First-principles data

GGA-PBEsol gives a neutral Na vacancy in KNaAl2Si2 in P4mm (48-atom cell) (remark: doubtful) a net magnetic moment of the simulation cell (spin only) of 0.249 μ_B and a maximum atom-resolved spin moment of 0.018 μ_B.